DFT results

When the gas-phase dissociative ionization e⁻ + GeCl2(SMe2) → GeCl2 + Me2S⁺ + 2 e⁻ is calculated with B2GP-PLYP-D3(BJ)//ωB97X-D3(BJ) (remark: not checked against measurements), the minimum energy thermochemically required for the reaction at 0 K is 9.39 eV.

We ran r²SCAN on wurtzite GaN doped with 4.17% B on the cation sites ((0001) film at -1% biaxial strain, one quasi-random Ga46B2N48 cell, single domain) (remark: the same calculation in r2SCAN+rVV10 missed its lab check) and found that its piezoelectric charge constant d33,f of a clamped film, perpendicular to the film plane is 1.29 pm/V.

We ran rev-vdW-DF2//r2SCAN+rVV10 on an inhibitor layer of benzoic acid (bound by PhCOOH → C7H5O2* + ½ H2) on Ru(0001) (clean surface) (1.57 nm² cell) (remark: r2SCAN+rVV10 missed its lab check on layers' densities and losses) and found that its saturated surface coverage, with filling stopped when sites run out or the energy gain per further molecule is more than 2.0 eV below that of the first is 1.9 molecules per nm².

When a free-standing (001) film of 6 cation layers cut from polar orthorhombic (Pca21) HfO2 (polar axis c, in-plane lattice relaxed, with areas as cut, with 1 × (OH⁻ added on the positive face and H⁺ added on the negative face) per 26 Å² cell) is calculated with r2SCAN+rVV10 (remark: not checked against measurements), the average bond distance in metal layer 1 counting from the positively polarised surface is 2.077 angstrom, the average bond distance in metal layer 2 counting from the positively polarised surface is 2.132 angstrom, the average bond distance in metal layer 3 counting from the positively polarised surface is 2.129 angstrom, the average bond distance in metal layer 4 counting from the positively polarised surface is 2.129 angstrom, the average bond distance in metal layer 5 counting from the positively polarised surface is 2.129 angstrom and the average bond distance in metal layer 6 counting from the positively polarised surface is 2.094 angstrom.

We ran RPBE on rescaled r2SCAN geometries on cleavage on the (101) plane of MoSi2 (I4/mmm) (C11b structure, cut between atomic planes 0.98 Å apart, with Si outermost on both sides) (remark: not checked against measurements) and found that its relaxed W_sep (1×1 cell, total for the two surfaces) is 4.07 J/m^2, its rigid W_sep (both faces together, unrelaxed) is 4.36 J/m^2 and its maximum traction under rigid separation (estimated at the r2SCAN peak-traction opening) is 35.2 GPa.

When a freestanding (110) thin film (t = 0.72 nm) of scandium trialuminide (Pm-3m) (5 atomic layers, both faces Al-terminated, with 4.2 Cl atoms/nm² adsorbed in an ordered layer on the top face) is calculated with r²SCAN, the perpendicular offset Δz of Cl above the highest-lying atom of the film is 1.88 angstrom and the closest contact distance from adsorbed chlorine to any aluminum atom is 2.36 angstrom.

When the reaction Pb* + F* + Sn(acac)2(g) → Pb(acac)* + SnF(acac)(g) at a top Pb atom (originally bonded to 7 F) on (111) face of β-PbF2 (1.35 nm² cell) is calculated with HSE06-D3(BJ)//r2SCAN+rVV10 (remark: not checked against measurements), the reaction energy of the ligand uptake step is -0.14 eV.

When the Σ = 29 [001] (730) symmetrical tilt boundary of f.c.c. copper is calculated with r²SCAN (remark: not checked against measurements), the work of separation, W_sep is 2.79 J/m^2.

When a single O_Si defect 3.1 Å beneath the Si-terminated PtSi(011) surface (axes b < a < c, O relaxes off the site) is calculated with r2SCAN+rVV10 on rescaled rev-vdW-DF2 geometries (remark: the same calculation in rev-vdW-DF2 missed its lab check on pure metals; a whole plane shifted sideways, so it may depend on the slab's size), the incorporation energy of O in place of Si (vs. gaseous H2O less H2 for O, crystalline Si for the removed atom) is 2.27 eV and the segregation energy ΔE_seg referenced to a like site 5.1 Å beneath the surface (negative values favour this site) is -0.67 eV.

When a Si DB backed by three C atoms near the 4H-SiC(1-100)/SiO2 interface (0.4 Å into the 4H-SiC from interface 2) is calculated with TASK (remark: one site in one model; a nearby site is lower; a lower state of another sort isn't counted; the same calculation in HSE06 failed its lab check), the effective correlation energy U for defect charge q = 0 is 0.40 eV.

We ran HSE06-D3(BJ)//r2SCAN+rVV10 on the reaction Zr(CH3)2* + 2 F* → Zr vacancy + ZrF2(CH3)2(g) at a top Zr atom (originally bonded to already come out onto the surface, 6.4 Å from its site, and has 6 F) on F-terminated m-ZrO2(-111) (18.0 F nm⁻²) (in a rebuilt form of the surface, 1.33 nm² cell) (remark: not checked against measurements; includes a rearrangement of the surface; the surface has many rebuilt forms, and lower ones may exist; the surface is metastable, as it has a lower form) and found that its etch product desorption energy is 2.14 eV.

We ran r²SCAN on a nearest-neighbor C(Si)–H(i) pair in β-silicon nitride (net spin 0 μB at charge -1 and 1 μB at charge -2) (remark: it has rearranged away from the named sites; one charge is never the lowest (negative U); such energies were too low in their lab check) and found that its vertical excitation energy from the defect level to the CBM, initial charge state -2 is 2.78 eV and its Eem^vert (h⁺ capture, initial q = -2) is 2.21 eV.